Calculated properties

At the rVV10 level, Sr₅BaS₃I₆ (space group #8) shows a directional harmonic mean hole mass ⟨1/mh*⟩⁻¹ of 0.675 m0 and a mixing energy relative to Sr₂SI₂ and Ba₂SI₂ in the R3̄m structure of 3.548 meV atom⁻¹.
According to LAK, Mg2AgGaS4 (space group I-42m) has a directional harmonic mean hole mass ⟨1/mh*⟩⁻¹ of 2.142 m0.
At the HSE06 level, B substituting for C (next to 3 Mo and 3 Ta) in Ta2Mo5C3N4 (space group P-6m2) (11.1% B) shows a DOS within ~0.4 eV of EF of 0.336 states/eV per atom.
At the HSE06 level, the (110) surface of SrScAgSSe2 (space group Cmcm) (11.5 Å film) shows a surface formation energy of 0.54 J/m2.
At the SOGGA level, Ir substituting for W in WB (space group C2/c) (1 in 14) shows a DOS within ~0.4 eV of EF of 0.390 states/eV per atom.
At the GFN1-xTB (tight binding) level, a B_C center (site 1 of 4) in Si₂C (space group #8) (1/12 substitution) shows a DOS within ~0.4 eV of EF of 0.112 states/eV per atom.
According to rev-vdW-DF2, the (112̄0) face of Hf₂CSb (space group #194) (thickness t = 6.8 Å) has a work function Φ of 4.07 eV.
According to PET-OMat-S (machine-learned potential), the (001) face of orthorhombic FeYO₃ (space group #62) (thickness t = 10.3 Å) has a surface formation energy of 1.22 J/m2.
According to LDA, K substituting for Sr in CsSrF3 (space group Pm-3m) (1 in 8) (remark: doubtful: it includes the strain energy of another functional's geometry) has a substitutional energy of 7.06 eV.
At the PBEsol level, the (010) face of GaAu₂Mg₃Ca₂ (space group #8) (thickness t = 8.7 Å) shows a work function Φ of 3.40 eV.
At the LDA level, a V_Cl⁰ center (site 1 of 2) in IrLiNa₂Cl₆ (space group #146) (supercell of 40 atoms) shows a net spin magnetization integrated over the cell of 1 μB and a maximum local spin moment of 0.705 μB.
At the PBEsol level, Pt3Cu4 (space group R3) shows a DOS within ~0.4 eV of EF of 0.692 states/eV per atom.
At the GW (G0W0 from r²SCAN) level, a sheet of W₂S₃Te (space group #12) (1-layer) shows a theoretical minimum direct band gap of 2.529 eV.
According to PBEsol, ZnCuSrGe₂ (space group #129) (remark: doubtful) has a DOS within ~0.2 eV of EF of 0.294 states/eV per atom.
According to MACE-MPA-0 (machine-learned potential), Cu₂AgNi (space group #160) has a ΔEf of 0.15 eV per atom.
According to r2SCAN, a Tiᵢ⁰ center in VTi₂ZrS₈ (space group #2) (supercell of 36 atoms) has a maximum host-atom displacement of 2.567 Å.
At the PBEsol level, CrSc₂F₈ (space group #12) shows a frequency of the lowest Γ-point optical mode (negative values denote imaginary frequencies) of 89.49 cm^-1.
According to r2SCAN, the (110) face of FeTaZr₂ (space group #99) (thickness t = 8.8 Å) has a nearest-neighbor distance averaged over all atoms of 2.668 Å, a z_max − z_min of the slab's atomic positions of 6.709 Å and a shortest interatomic contact of 2.450 Å.
According to HSE06, an As_Sb center (site 2 of 3) in Y₆Sb₅Se (space group #12) (1/15 substitution) has a DOS within ~0.4 eV of EF of 0.183 states/eV per atom.
According to rSCAN, Ta3W4N7 (space group P-6m2) has a DOS within ~0.4 eV of EF of 0.409 states/eV per atom.
At the PBEsol level, a V_Ca⁰ center in Ga₄CoCa (space group #11) (supercell of 24 atoms) shows a DOS within ~0.4 eV of EF of 0.574 states/eV per atom.
According to vdW-DF-cx, InRhBr6 (space group C2) (remark: doubtful) has an average electron effective mass of 1.87 m0.
At the HSE06 level, a Ta_Hf center in β-Mo₂HfO₈ (1/4 substitution) shows a theoretical widest gap in the density of states around EF of 3.447 eV, a theoretical E_gap (HOMO-LUMO) of 0.049 eV, a net spin magnetization integrated over the cell of 1 μB and a maximum local spin moment of 0.389 μB.
At the HSE12s level, a sheet of MoTaSe₄ (space group #6) (layer count 2) shows a theoretical band-gap energy of 0.00 eV.